DFT results

We ran HSE06 on a neutral Si vacancy defect (v_{Si}) in monoclinic Pt2GaSi (space group P21/m) (32 atoms per supercell, pure elements as reference) (remark: doubtful: it includes the strain energy of another functional's geometry) and found that its energy of formation is 2.7 eV.
When a neutral Sb vacancy defect (v_{Sb}) (site 1 of 2) in trigonal Al2AsSb (space group P3m1) (32 atoms per supercell, pure elements as reference) is calculated with PET-OMat-S (machine-learned potential), the energy of formation is 3.0 eV.
When neutral H in an interstitial position (H_{i}) in tetragonal GaB4P4Sb (space group I-4) (30 atoms per supercell, pure elements as reference) is calculated with LDA (remark: doubtful: it includes the strain energy of another functional's geometry), the energy of formation is 1.4 eV.
We ran HSE06 on neutral O in an interstitial position (O_{i}) in tetragonal MgPd14In (space group P4/mmm) (32 atoms per supercell, pure elements as reference) (remark: doubtful: it includes the strain energy of another functional's geometry) and found that its energy of formation is 1.0 eV.
When a neutral Mg vacancy defect (v_{Mg}) in monoclinic LiMgFeO3 (space group C2) (36 atoms per supercell, pure elements as reference) is calculated with r²SCAN+rVV10, the energy of formation is 6.1 eV.
We ran r²SCAN+rVV10 on a neutral Sr vacancy defect (v_{Sr}) in tetragonal SrNi2Sb2 (space group P4/nmm) (30 atoms per supercell, pure elements as reference) (remark: doubtful: it includes the strain energy of another functional's geometry) and found that its energy of formation is 3.8 eV.
When a neutral Ga vacancy defect (v_{Ga}) (site 2 of 2) in tetragonal LiAgGa2Se4 (space group I-4) (32 atoms per supercell, pure elements as reference) is calculated with LDA (remark: doubtful: it includes the strain energy of another functional's geometry), the energy of formation is 4.2 eV.
We ran r2SCAN on a neutral In vacancy defect (v_{In}) (next to 9 In and 3 Mg) in rhombohedral Mg2In3 (space group R-3m) (In-rich limit, 35-atom supercell) and found that its energy of formation is 0.5 eV.
When neutral antisite Zn on the P sublattice (Zn_{P}) (4-fold site) in trigonal Ca3Cu2Zn2P4 (space group P-3m1) (44 atoms per supercell, pure elements as reference) is calculated with PBEsol (remark: doubtful), the energy of formation is 2.6 eV.
When a neutral Ga vacancy defect (v_{Ga}) (next to 4 Ag, 6 Ga and 2 Mg) in orthorhombic MgAg2Ga5 (space group Pbam) (32 atoms per supercell, pure elements as reference) is calculated with HSE06 (remark: doubtful: it includes the strain energy of another functional's geometry), the energy of formation is 0.1 eV.
When a neutral Se vacancy defect (v_{Se}) (site 3 of 3) in monoclinic Cd3ZnSSe3 (space group Pm) (32 atoms per supercell, pure elements as reference) is calculated with PBEsol, the energy of formation is 2.1 eV.
We ran r²SCAN+rVV10+SOC on a neutral Mg vacancy defect (v_{Mg}) in tetragonal MgHgSe2 (space group I-42d) (32 atoms per supercell, pure elements as reference) (remark: doubtful: it includes the strain energy of another functional's geometry) and found that its energy of formation is 5.1 eV.
When a neutral As vacancy defect (v_{As}) (next to 1 Ga and 3 In) in monoclinic In5Ga2P4As3 (space group Cm) (42 atoms per supercell, pure elements as reference) is calculated with HSE06 (remark: doubtful: it includes the strain energy of another functional's geometry), the energy of formation is 3.0 eV.
We ran LAK on neutral antisite Al on the Ru sublattice (Al_{Ru}) (site 2 of 2) in tetragonal Ru3CoNi2Al6 (space group I4/mmm) (24 atoms per supercell, pure elements as reference) (remark: doubtful: it includes the strain energy of another functional's geometry) and found that its energy of formation is 2.3 eV.
When a neutral S interstitial (S_{i}) in orthorhombic Sc3AsS2 (space group Immm) (30 atoms per supercell, pure elements as reference) is calculated with PET-OMat-S (machine-learned potential), the energy of formation is 2.5 eV.
When a neutral Hf vacancy defect (v_{Hf}) in trigonal Hf6N2O (space group P-31m) (27 atoms per supercell, pure elements as reference) is calculated with HSE06 (remark: doubtful: it includes the strain energy of another functional's geometry), the energy of formation is 3.6 eV.
When neutral C in an interstitial position (C_{i}) in trigonal Mg3Y3IrCuZn (space group P3) (27 atoms per supercell, pure elements as reference) is calculated with HSE06 (remark: doubtful: it includes the strain energy of another functional's geometry), the energy of formation is 0.9 eV.
When a neutral Sr vacancy defect (v_{Sr}) in tetragonal Sr2AuZn4Sn3 (space group P-4m2) (30 atoms per supercell, pure elements as reference) is calculated with HSE06 (remark: doubtful: it includes the strain energy of another functional's geometry), the energy of formation is 3.0 eV.
When neutral Cu in an interstitial position (Cu_{i}) in 4H-GeC (Ge-rich limit, 32-atom supercell) is calculated with HSE06 (remark: doubtful: it includes the strain energy of another functional's geometry), the energy of formation is 6.2 eV.
When a neutral Ni vacancy defect (v_{Ni}) (site 3 of 3) in monoclinic Fe4Pt3Ni5 (space group Pm) (24 atoms per supercell, pure elements as reference) is calculated with PBEsol, the energy of formation is 1.7 eV.
We ran MACE-MPA-0 (machine-learned potential) on a neutral O vacancy defect (v_{O}) (site 2 of 6) in triclinic Cd3B2O6 (space group P-1) (44 atoms per supercell, pure elements as reference) and found that its energy of formation is 4.4 eV.
We ran HSE06 on a neutral Au vacancy in Sr2IrAuIn4 (space group Amm2) (32-atom cell, from the pure elements) (remark: doubtful: it includes the strain energy of another functional's geometry) and found that its energy of formation is 1.6 eV.
We ran WC on neutral antisite Fe on the Mg sublattice (Fe_{Mg}) in orthorhombic MgFeAlO4 (space group Imma) (28 atoms per supercell, pure elements as reference) (remark: doubtful: it includes the strain energy of another functional's geometry) and found that its energy of formation is 3.6 eV.
We ran HSE06 on a neutral Se vacancy defect (v_{Se}) in tetragonal K5CoSeO2 (space group P4/mmm) (36 atoms per supercell, pure elements as reference) (remark: doubtful: it includes the strain energy of another functional's geometry) and found that its energy of formation is 4.4 eV.
When a neutral S vacancy (next to 1 Bi and 5 Sr) in Sr3BiS4 (space group I4/mmm) (32-atom cell, from the pure elements) is calculated with r2SCAN (remark: doubtful), the energy of formation is 2.6 eV.
When a neutral In vacancy defect (v_{In}) (site 1 of 2) in monoclinic CdIn2S2Se2 (space group C2) (35 atoms per supercell, pure elements as reference) is calculated with PBEsol+D3(BJ) (remark: doubtful: it includes the strain energy of another functional's geometry), the energy of formation is 4.9 eV.
When a neutral As vacancy defect (v_{As}) (site 3 of 5) in monoclinic In4Ga2PAs5 (space group Pm) (24 atoms per supercell, pure elements as reference) is calculated with SevenNet-0 (machine-learned potential), the energy of formation is 1.8 eV.
We ran PET-MAD-S 1.6 (machine-learned potential) on a neutral Te vacancy defect (v_{Te}) (site 2 of 3) in triclinic Zn4STe3 (space group P1) (32 atoms per supercell, pure elements as reference) and found that its energy of formation is 3.4 eV.
When a neutral I vacancy defect (v_{I}) (4-fold site) in rhombohedral KYIn2I6 (space group R3) (30 atoms per supercell, pure elements as reference) is calculated with r2SCAN, the energy of formation is 3.1 eV.
We ran r²SCAN+D3(BJ)-ATM on a neutral Al vacancy defect (v_{Al}) (next to 4 Al, 2 B and 8 Ru) in tetragonal Ru4Al3B2 (space group P4/mmm) (36 atoms per supercell, pure elements as reference) and found that its energy of formation is 3.2 eV.
When neutral antisite W on the Nb sublattice (W_{Nb}) (site 2 of 2) in monoclinic Zr2Nb2WC5 (space group Cm) (30 atoms per supercell, pure elements as reference) is calculated with MACE-MPA-0 (machine-learned potential), the energy of formation is 1.0 eV.
We ran HSE06 on neutral antisite Ge on the Tl sublattice (Ge_{Tl}) in orthorhombic Tl2Cu2GeTe4 (space group Fmm2) (36 atoms per supercell, pure elements as reference) (remark: doubtful: it includes the strain energy of another functional's geometry) and found that its energy of formation is 1.9 eV.